1. PbSn₂Se₂Te (P3m1), Sb_Sn defect (next to 3 Se and 3 Te), 1 out of 8: r²SCAN (remark: doubtful: the cells may differ in a second way, such as a distortion that only some of them made, so their differences needn't come from the stated change) c-axis length 10.79 Å, mean dopant–neighbour distance over the 6 closest atoms 3.088 Å
2. ScAlN₂ (Pmc2₁), Fe_Al defect, 1 out of 8: HSE (remark: doubtful: it includes the strain energy of another functional's geometry) ΔE_sub 2.49 eV
3. In₅GaSe₃S₃ (P3m1), Pb_Ga defect, 1 out of 4: rVV10 ΔE_sub 1.27 eV
4. Ag₅Se₂S (Imm2): GGA-PBEsol θD from elastic constants 152.9 K